Calculated properties

* Al$_{3}$Ca$_{3}$CoCu$_{2}$Sr$_{3}$ (space group Cm): r2SCAN meta-GGA crystal density 2.904 g/cm^3, mean distance to the closest neighbouring atom 2.798 Å, unit-cell parameter a 7.380 Å, unit-cell edge length b 12.81 Å, length of lattice vector c 8.249 Å, lattice angle β of the conventional cell 107.6 deg
* Cu$_{3}$In$_{2}$Mg (space group P$\bar{3}$m1): rMS-RPBEl N(E) within ~0.2 eV of E$_{F}$ 0.276 states/eV per atom